Calculated properties

| Formula | Symmetry | Case | Functional | Result |
|---|---|---|---|---|
| tetragonal ordered ZrIn0.5Al0.5 | #139 | Cd_Al center, 1 out of 8 | r²SCAN+rVV10 | substitution energy 0.51 eV |
| chromium(III) oxychloride | - | N_O center in a sheet, x_N = 25% | LAK | net spin moment of the cell 11 μB; largest spin moment on one atom 2.809 μB |
| monoclinic MnCrAl2B2 | #12 | - | DFT (PBEsol) | calculated band gap 0.00 eV |
| monoclinic ordered HgAl1.5Ga0.5Se2 | #8 | - | hybrid DFT (HSE06) | calculated band gap 1.82 eV |
| IrPtCo6Ni2 | Pm | - | GAM | formation energy 0.05 eV/atom |
| tetragonal BeAg2SnS4 | #82 | (100) slab, slab thickness = 8.4 Å | DFT (PBEsol) | ionization potential 5.18 eV |
| tetragonal Hf4TaN4 | #87 | (100) slab, slab thickness = 14.0 Å | hybrid DFT (HSE06) | work function 2.70 eV |
| CoPdNi2 | I-4m2 | (100) surface, 7.1 Å film | DFT (r2SCAN) | work function 4.73 eV |
| Sc3RuPt2 | P4/mmm | (110) surface, 9.3 Å film | PET-OMAD-S (machine-learned potential) | surface energy 1.60 J/m2 |
| SnPtSe4 | - | nanosheet | WC | ionization potential 5.47 eV |
| monoclinic Hf3Nb4C2N5 | #8 | neutral V_Hf center (site 2 of 3), periodic cell with 42 atoms | r²SCAN+SOC | density of states within about 0.4 eV of the Fermi level 0.297 states/eV per atom |
| MgCd3TeSe3 | R3m | - | DFT (PBEsol) | formation energy -0.65 eV/atom |